| compound | space group | system | functional | E_f [eV] |
|---|---|---|---|---|
| MnRh2In | P4/mmm | neutral Mn-on-In antisite, under -1% of biaxial strain in the (001) plane, 32-atom cell, from the pure elements | r2SCAN | 0.20 |